DFT results

| Compound | Symmetry | System | Functional | Remark | Result |
|---|---|---|---|---|---|
| Pt | Fm-3m | free-standing (110) slab, 1.8 nm thick,, 13 ML, T = 300 K, I ∥ [1-10], atomic-sphere projection | PBEsol | - | relative contribution of atomic layer 7 from the top to the ballistic conductance 7.8 % |
| Al2Cu | I4/mcm | free-standing (110) slab, 2.26 nm thick,, [001] transport at 300 K, 21-atomic-layer slab with two Al-terminated surfaces, each cleaved 1.35 Å above the underlying Al layer, from projections onto atom-centered spheres | r2SCAN | - | G_layer/G_total (ballistic, layer 1 from the top, Al) 4.6 %; G_layer/G_total (ballistic, layer 2 from the top, Al) 1.9 %; G_layer/G_total (ballistic, layer 3 from the top, Cu) 10.5 %; G_layer/G_total (ballistic, layer 4 from the top, Al) 1.8 %; G_layer/G_total (ballistic, layer 5 from the top, Al) 4.4 %; G_layer/G_total (ballistic, layer 6 from the top, Al) 2.2 % |
| Mo | Im-3m | free-standing (110) slab, 0.67 nm thick,, 3 layers of atoms, upper face decorated with ordered hydrogen adatoms (7.1 nm⁻²), J ∥ [1-1-1], T = 300 K, decomposed by projected weight in spheres around the atoms | r2SCAN | - | ballistic conductance fraction on the H adatoms 0.3 %; relative contribution of atomic layer 1 from the top to the ballistic conductance 38.7 %; relative contribution of atomic layer 2 from the top to the ballistic conductance 20.2 %; relative contribution of atomic layer 3 from the top to the ballistic conductance 40.8 % |
| CoSi2 | Fm-3m | free-standing 1.24 nm thick (100) film, 9 atomic layers, both faces Si-terminated, with 7.1 N atoms/nm² adsorbed in an ordered layer on the top face, 300 K, current along [011], by projection on atomic spheres | r2SCAN | - | ballistic conductance fraction on the N adatoms 1.2 %; G_layer/G_total (ballistic, layer 1 from the top, Si) 2.7 %; G_layer/G_total (ballistic, layer 2 from the top, Co) 8.9 %; G_layer/G_total (ballistic, layer 3 from the top, Si) 3.3 %; G_layer/G_total (ballistic, layer 4 from the top, Co) 14.6 %; G_layer/G_total (ballistic, layer 5 from the top, Si) 4.8 % |
| Os | P6_3/mmc | isolated [2-1-10] wire in vacuum, 1.23 nm in diameter,, periodic cell of 23 atoms, current parallel to the wire at 300 K, weighted by atomic-sphere projections | r2SCAN | magnetic here, unlike the bulk, perhaps spuriously; functionals differ widely on its moments; its moments gain little, and may vanish with more k-points | fraction of the ballistic conductance carried by undercoordinated atoms 69.0 % |
| MoP | P-6m2 | free-standing 3.98 nm thick (0001) film, 25 atomic layers, both faces Mo-terminated, 300 K, current along [11-20], by projection on atomic spheres | r2SCAN | - | G_layer/G_total (ballistic, layer 7 from the top, Mo) 6.5 %; G_layer/G_total (ballistic, layer 8 from the top, P) 0.4 %; G_layer/G_total (ballistic, layer 9 from the top, Mo) 6.5 %; G_layer/G_total (ballistic, layer 10 from the top, P) 0.4 %; G_layer/G_total (ballistic, layer 11 from the top, Mo) 6.5 %; G_layer/G_total (ballistic, layer 12 from the top, P) 0.3 % |
| AlNi | Pm-3m | free-standing (110) slab, 0.61 nm thick,, 3 layers of atoms, upper face decorated with ordered nitrogen adatoms (8.6 nm⁻²), J ∥ [001], T = 300 K, decomposed by projected weight in spheres around the atoms | r2SCAN | the adsorbed layer is unstable against desorbing as molecules | ballistic conductance fraction on the N adatoms 10.7 %; fraction of the ballistic conductance carried by layer 1 from the top (Al/Ni) 30.6 %; fraction of the ballistic conductance carried by layer 2 from the top (Al/Ni) 32.0 %; fraction of the ballistic conductance carried by layer 3 from the top (Al/Ni) 26.7 % |
| CoSi | P213 | free-standing 0.66 nm thick (100) film, 12 atomic layers, both faces Co/Si-terminated and cut 1.32 Å above the next Co/Si layer, 300 K, current along the less conductive in-plane <100> axis, by projection on atomic spheres | r2SCAN | magnetic here, unlike the bulk, perhaps spuriously; functionals differ widely on its moments | G_layer/G_total (ballistic, layer 7 from the top, Co) 13.9 %; G_layer/G_total (ballistic, layer 8 from the top, Si) 1.3 %; G_layer/G_total (ballistic, layer 9 from the top, Si) 1.5 %; G_layer/G_total (ballistic, layer 10 from the top, Co) 15.8 %; G_layer/G_total (ballistic, layer 11 from the top, Co) 17.9 %; G_layer/G_total (ballistic, layer 12 from the top, Si) 3.2 % |
| TiN | Fm-3m | isolated [100] wire in vacuum, 1.19 nm in diameter,, wire stoichiometry Ti25N25, 50-atom 1D unit cell, axial current, 300 K, resolved by projection on spheres around the atoms | r2SCAN | - | fraction of the ballistic conductance carried by undercoordinated atoms 64.0 % |
| Ir | Fm-3m | free-standing (111) slab, 1.78 nm thick,, 8 layers of atoms, upper face decorated with ordered fluorine adatoms (7.8 nm⁻²), J ∥ [10-1], T = 300 K, decomposed by projected weight in spheres around the atoms | r2SCAN | - | relative contribution of atomic layer 6 from the top to the ballistic conductance 11.3 %; relative contribution of atomic layer 7 from the top to the ballistic conductance 13.6 %; relative contribution of atomic layer 8 from the top to the ballistic conductance 15.6 % |
| Al | Fm-3m | free-standing (110) slab, 0.71 nm thick,, 5 ML, T = 300 K, I ∥ [1-10], atomic-sphere projection | r2SCAN | - | relative contribution of atomic layer 1 from the top to the ballistic conductance 21.5 %; relative contribution of atomic layer 2 from the top to the ballistic conductance 19.4 %; relative contribution of atomic layer 3 from the top to the ballistic conductance 18.3 % |
| Cu | Fm-3m | free-standing (100) slab, 3.04 nm thick,, 17 ML, T = 300 K, I ∥ [011], atomic-sphere projection | r2SCAN | - | relative contribution of atomic layer 7 from the top to the ballistic conductance 5.9 %; relative contribution of atomic layer 8 from the top to the ballistic conductance 5.9 %; relative contribution of atomic layer 9 from the top to the ballistic conductance 6.0 % |
| NiSi2 | Fm-3m | free-standing (111) slab, 0.62 nm thick,, conduction along [10-1] at 300 K, partitioned by atomic-sphere projection weights, slab of 6 atomic layers cleaved to leave Si 0.78 Å above the underlying Ni plane on each face, ordered array of 8 Cl adatoms per nm² on the upper face | r2SCAN | - | G_layer/G_total (ballistic, layer 6 from the top, Si) 9.9 % |
| NbAs | I4_1md | free-standing (112) slab, 0.68 nm thick,, 6 at. layers, dissimilar faces, top Nb-term., T = 300 K, I ∥ [1-10], atomic-sphere-projected | r2SCAN | magnetic here, unlike the bulk, perhaps spuriously; functionals differ widely on its moments; gapped, so only thermal carriers conduct and the value is very unsure | G_layer/G_total (ballistic, layer 1 from the top, Nb) 52.0 %; G_layer/G_total (ballistic, layer 2 from the top, As) 4.4 %; G_layer/G_total (ballistic, layer 3 from the top, Nb) 19.6 %; G_layer/G_total (ballistic, layer 4 from the top, As) 2.0 %; G_layer/G_total (ballistic, layer 5 from the top, Nb) 20.0 %; G_layer/G_total (ballistic, layer 6 from the top, As) 2.2 % |
| TiSi2 | Fddd | free-standing (001) slab, 0.64 nm thick,, cell with a < b < c, thickness: 3 atomic layers, top-face Cl coverage: 5.1 at./nm² (ordered adlayer), 300 K, transport direction: [1-10], site-projected in atomic spheres | r2SCAN | - | ballistic conductance fraction on the Cl adatoms 2.9 %; fraction of the ballistic conductance carried by layer 1 from the top (Ti/Si) 27.9 %; fraction of the ballistic conductance carried by layer 2 from the top (Ti/Si) 28.9 %; fraction of the ballistic conductance carried by layer 3 from the top (Ti/Si) 40.2 % |
| WSi2 | I4/mmm | free-standing (110) slab, 0.68 nm thick,, 3 ML, T = 300 K, I ∥ [1-1-1], atomic-sphere projection | r2SCAN | - | fraction of the ballistic conductance carried by layer 1 from the top (W/Si) 40.1 %; fraction of the ballistic conductance carried by layer 2 from the top (W/Si) 19.8 % |